At the DFT-LDA level, olivine-type Mg2SnS4 (+2.4% uniaxial strain along [010], other dimensions held) shows an electron effective mass of 0.23 m₀. At the DFT (PBEsol) level, Ag1 Se1 Tl1 (P4/mmm, tetragonal) (at 15 GPa) shows a lattice parameter a of 3.497 angstrom, a lattice parameter c of 5.459 angstrom, a calculated density of 9.730 g/cm³, an average nearest-neighbor distance of 2.558 angstrom and an average distance from the Tl site to its 2 nearest neighbors of 2.730 angstrom. Experiment gives Ag1 Se1 Tl1 (TiNiSi type, Pnma) at ambient pressure a density of 8.93 g/cm³ (X-ray diffraction). According to PET-OMat-S (machine-learned potential), Co4 Si4 Ti1 V3 (Pm, monoclinic) (-0.8% uniaxial strain along [100]) has an atomic volume of 12 Å³ per atom. According to PBE+D3(BJ), a sheet of GaTe has an ionization potential (IP) of 5.3 eV.